{"formula": "monoclinic HfO₂ with a fluorinated (001) face carrying bridging fluorine at an areal density of 7.6 nm⁻²", "case": "surface Hf atom (bonded to 3 O and 2 F, and to F of the adsorbate; 1.2 Å below the adsorbate-free surface's top heavy atom) beside reacted NF3 (split into NO (with O from the slab, with no bond to the surface) and 3 × F (on Hf)), θ = 0.95 nm⁻²", "xc": "HSE06 ΔSCF on r2SCAN+rVV10 geometries", "remark": "its lab check passed, but had no case like this; one of several forms of this termination; the surface is metastable, as it has a lower form; other products may be lower; less sure for a transition metal in a compound", "Hf 4f7/2 binding energy shift relative to the substrate peak [eV]": 1.07}